At the r2SCAN meta-GGA level, Sr3TeO6 [R-3, no. 148] shows a m_e* of 0.46 m0.

According to DFT (PBE), Ba3ZrTi2O9 [Amm2, no. 38] (-2% uniaxial deformation along [100]) has a m_e* of 0.85 m0.

According to r2SCAN meta-GGA, ScGaAl2Sb4 [Cm, no. 8] (remark: doubtful) has a m_e* of 0.31 m0.

At the DFT (PBEsol) level, LiCaHSnO4 [P21] shows a m_e* of 0.44 m0.